| formula | space group | case | functional | nearest-neighbour Ge–Se distance, charge state +1 [Å] | displacement of Ge from the lattice site in charge state +1 [Å] |
|---|---|---|---|---|---|
| ordered Mg0.5Zn0.5Se | P-4m2 | Ge replacing Zn, an ordered alloy | HSE | 2.52 | 0.00 |